Calculated properties

Task: estimate the transition-state theory on r2SCAN+rVV10 with PBEsol's prefactor result for a single Ir adatom at an A step (with a square microfacet), with Mn in every second site of its edge, of Ir(111) (remark: this method missed its lab check on barriers; the adatom is metastable, as it's lower once it enters or rearranges the surface; the added element's arrangement is assumed; the prefactor is assumed, and may be tenfold off).
Answer: rate constant k(25 °C) per path for descent of the step by the exchange mechanism 3.9e+10 s⁻¹ and rate constant k(100 °C) per path for descent of the step by the exchange mechanism 9.2e+10 s⁻¹